Calculated properties

an O vacancy near the o-HfO2(100)/a-SiO2 interface (orthorhombic HfO2, 3.0 Å from interface 2, Hf CN = 4) was studied in DFT-r2SCAN (remark: one site in one model; shallow levels aren't counted; the defect moves or rebonds away from this site; a nearby site is lower; a lower state of another sort isn't counted), where its stable charge with the Fermi level at the VBM of orthorhombic HfO2 equals 2 e and its stable charge with the Fermi level at the CBM of orthorhombic HfO2 equals -2 e. Within DFT-HSE06, interstitial H near the interface of orthorhombic HfO2(100) on amorphous Al2O3 (1.5 Å into the orthorhombic HfO2 from interface 1, bonded to 1 Hf + 1 O at charge +1, bonded to 2 Hf at charge -1) (remark: one site in one model; shallow levels aren't counted) is found to have a stable charge with the Fermi level at the VBM of orthorhombic HfO2 of 1 e and a stable charge with the Fermi level at the CBM of orthorhombic HfO2 of -1 e.